First-principles data

According to G0W0@ωB97X-D3(BJ)//ωB97X-D3(BJ), gaseous Rh(EtCp)(C2H4)2 (name: (ethylcyclopentadienyl)bis(ethylene)rhodium) (remark: not checked against measurements) has a BE of occupied level 19 (levels counted from the highest, degeneracies grouped) of 15.9 eV, a BE of occupied level 20 (levels counted from the highest, degeneracies grouped) of 16.8 eV, a BE of occupied level 21 (levels counted from the highest, degeneracies grouped) of 17.7 eV, a BE of occupied level 22 (levels counted from the highest, degeneracies grouped) of 18.0 eV, a BE of occupied level 23 (levels counted from the highest, degeneracies grouped) of 18.7 eV and a BE of occupied level 24 (levels counted from the highest, degeneracies grouped) of 19.2 eV.

At the G0W0@ωB97X-D3(BJ)//ωB97X-D3(BJ) level, gaseous Ta(NtBu)(NEt2)2 (name: (tert-butylimido)bis(diethylamido)tantalum) (remark: not checked against measurements) shows a BE of occupied level 19 (levels counted from the highest, degeneracies grouped) of 14.8 eV, a BE of occupied level 20 (levels counted from the highest, degeneracies grouped) of 15.6 eV, a BE of occupied level 21 (levels counted from the highest, degeneracies grouped) of 16.0 eV, a BE of occupied level 22 (levels counted from the highest, degeneracies grouped) of 16.5 eV, a BE of occupied level 23 (levels counted from the highest, degeneracies grouped) of 17.0 eV and a BE of occupied level 24 (levels counted from the highest, degeneracies grouped) of 18.9 eV.

According to G0W0@ωB97X-D3(BJ)//ωB97X-D3(BJ), gaseous Ti(OMe)3(OSiMe3) (name: trimethoxo(trimethylsiloxo)titanium) (remark: not checked against measurements) has a BE of occupied level 19 (levels counted from the highest, degeneracies grouped) of 28.6 eV and a BE of occupied level 20 (levels counted from the highest, degeneracies grouped) of 30.1 eV.

At the G0W0@ωB97X-D3(BJ)//ωB97X-D3(BJ) level, gaseous RuF2(OH) (name: difluoro(hydroxo)ruthenium) (remark: not checked against measurements) shows a BE of occupied level 19 (levels counted from the highest, degeneracies grouped) of 35.4 eV and a BE of occupied level 20 (levels counted from the highest, degeneracies grouped) of 36.0 eV.

According to G0W0@ωB97X-D3(BJ)//ωB97X-D3(BJ), gaseous Si(NMe2)2(OEt) (name: bis(dimethylamido)(ethoxo)silicon) (remark: not checked against measurements) has a BE of occupied level 19 (levels counted from the highest, degeneracies grouped) of 22.8 eV, a BE of occupied level 20 (levels counted from the highest, degeneracies grouped) of 24.0 eV, a BE of occupied level 21 (levels counted from the highest, degeneracies grouped) of 27.6 eV and a BE of occupied level 22 (levels counted from the highest, degeneracies grouped) of 30.7 eV.

At the G0W0@ωB97X-D3(BJ)//ωB97X-D3(BJ) level, gaseous Cu(OAc)2 (name: bis(acetato)copper) (remark: not checked against measurements) shows a BE of occupied level 19 (levels counted from the highest, degeneracies grouped) of 14.6 eV, a BE of occupied level 20 (levels counted from the highest, degeneracies grouped) of 14.7 eV, a BE of occupied level 21 (levels counted from the highest, degeneracies grouped) of 16.2 eV, a BE of occupied level 22 (levels counted from the highest, degeneracies grouped) of 16.3 eV, a BE of occupied level 23 (levels counted from the highest, degeneracies grouped) of 16.3 eV and a BE of occupied level 24 (levels counted from the highest, degeneracies grouped) of 16.5 eV.

At the G0W0@ωB97X-D3(BJ)//ωB97X-D3(BJ) level, gaseous CoCp(CNMe) (name: (cyclopentadienyl)(methyl isocyanide)cobalt) (remark: not checked against measurements) shows a BE of occupied level 19 (levels counted from the highest, degeneracies grouped) of 16.6 eV, a BE of occupied level 20 (levels counted from the highest, degeneracies grouped) of 17.2 eV, a BE of occupied level 21 (levels counted from the highest, degeneracies grouped) of 18.7 eV, a BE of occupied level 22 (levels counted from the highest, degeneracies grouped) of 21.7 eV, a BE of occupied level 23 (levels counted from the highest, degeneracies grouped) of 25.1 eV and a BE of occupied level 24 (levels counted from the highest, degeneracies grouped) of 26.1 eV.